First-principles data

H interstitial near the interface between Al₂O₃ and As-terminated GaAs(001), d = 1.0 Å into GaAs from interface #2, lower As-term. GaAs(001) face/Al₂O₃, CN = 1 (As) for q = +1, CN = 1 (As) for q = -1 by HSE06 hybrid DFT (remark: one site in one model; a metastable level; this method missed its lab check; includes rebonding) => defect transition level above the valence band of GaAs for charge 0 → -1, without lattice relaxation after the transition 1.29 eV, E_rel (q: 0 → -1, after the vertical transition) 0.68 eV, mass-weighted distortion ΔQ (0/-1) 10.6 amu^½ Å